Computed values

Task: estimate the r2SCAN+rVV10 result for a neutral N vacancy in CaGaN (P4/nmm).
Answer: change in total cell magnetization due to one vacancy 0.00 μB